Calculated properties

We ran DFT-PBEsol on rhombohedral Sn4SSe2Te (R3m, rhombohedral) and found that its formation energy is -0.41 eV per atom.

When ZrCo2P2 (P-3m1) is calculated with DFT-r2SCAN, the formation energy is -0.93 eV per atom.

When tetragonal barium palladium zinc arsenide BaPdZnAs2 (I-4m2, tetragonal) is calculated with rSCAN, the formation energy is -0.75 eV per atom.

We ran DFT-HSE06 on monoclinic GaAl2InAs2PSb (Pm, monoclinic) and found that its formation energy is -0.41 eV per atom.

We ran DFT-PBEsol on monoclinic Sr2Pb4Sb3As (Cm, monoclinic) and found that its formation energy is -0.44 eV per atom.

We ran DFT-r2SCAN on trigonal RbGaAsH (P3m1, trigonal) and found that its formation energy is -0.49 eV per atom.

We ran DFT-PBEsol on monoclinic copper aluminum gallium chloride Cu2AlGaCl8 (C2, monoclinic) and found that its formation energy is -1.08 eV per atom.

When cubic Al8AsN7 (F-43m, cubic) is calculated with r2SCAN+rVV10 (remark: doubtful: it includes the strain energy of another functional's geometry), the formation energy is -1.31 eV per atom.

When hexagonal MoGe2 (molybdenum digermanide) (P6222, hexagonal) is calculated with r2SCAN+SOC, the formation energy is -0.05 eV per atom.

When tetragonal Nb-Mn-Fe compound Nb3Mn2Fe (P4/mmm, tetragonal) is calculated with DFT (LDA) (remark: doubtful: it includes the strain energy of another functional's geometry), the formation energy is -0.11 eV per atom.

We ran MS-B86bl on CaFe2As2 (P-3m1) (remark: not the ground state) and found that its formation energy is -0.44 eV per atom.

When cubic ordered Zn0.75Hg0.25S (P-43m, cubic) is calculated with DFT-HSE06, the formation energy is -0.78 eV per atom.

When In2BSb3 (P3m1) is calculated with DFT-HSE06, the formation energy is 0.24 eV per atom.

When trigonal magnesium lanthanum nickel phosphide MgLaNi2P2 (P-3m1, trigonal) is calculated with SevenNet-l3i5 (machine-learned potential), the formation energy is -0.91 eV per atom.

When HfNbPtSe6 (P3m1) is calculated with DFT-HSE06 (remark: doubtful: it includes the strain energy of another functional's geometry), the formation energy is -0.96 eV per atom.

When hexagonal Ta-Rh compound TaRh3 (P63/mmc, hexagonal) is calculated with DFT-HSE06 (remark: doubtful: it includes the strain energy of another functional's geometry), the formation energy is -0.76 eV per atom.